DFT results

Formula, Symmetry, Case, Theory, Result
Co2Al5, P63/mmc, "Mn substituting for Al (next to 6 Al and 6 Co), 1 in 20", PBEsol, a-axis length 7.581 Å; c-axis length 7.533 Å; mean dopant-site bond length (CN = 12) 2.522 Å; lattice volume change on a per-atom basis -0.579 %
Al2GaInP4, Amm2, -, r²SCAN, a-axis length 3.943 Å; lattice constant b 7.907 Å; c-axis length 11.14 Å
Ca6Mg2O, Fm-3m, "Cl at the O position, 1 out of 4", r²SCAN, a-axis length 10.35 Å; mean dopant-site bond length (CN = 6) 2.791 Å; lattice volume change on a per-atom basis 3.340 %
IrLa3Ni2Sn3, P-62m, -, r²SCAN, a-axis length 7.484 Å; c-axis length 4.185 Å; theoretical density 8.856 g/cm^3; average nearest-neighbor distance 2.906 Å; minimum interatomic distance 2.803 Å